Computed values

TASK predicts that a near-interface O vacancy with 2 N substituted for 2 O beside it, for amorphous HfO2 on amorphous In2O3 (5.4 Å into the a-HfO2 from interface 1) (remark: one site in one model; shallow levels aren't counted; a nearby site is lower; a lower state of another sort isn't counted; the defect moves or rebonds away from this site; includes a wider rearrangement of the stack) has a stable charge with the Fermi level at the VBM of amorphous In2O3 of 4 e and a stable charge with the Fermi level at the CBM of amorphous In2O3 of 2 e.